Computed values

Task: estimate the HSE06 result for a near-interface V_O–Cl defect in the m-HfO<sub>2</sub>(001)/a-SiO<sub>2</sub> stack (distance to interface 1 = 0.7 Å, in m-HfO<sub>2</sub>) (remark: one site in one model; shallow levels aren't counted; the defect moves or rebonds away from this site).
Answer: most stable charge state for E<sub>F</sub> at the valence band maximum of monoclinic HfO<sub>2</sub> 1 e and stable charge with the Fermi level at the CBM of monoclinic HfO<sub>2</sub> -1 e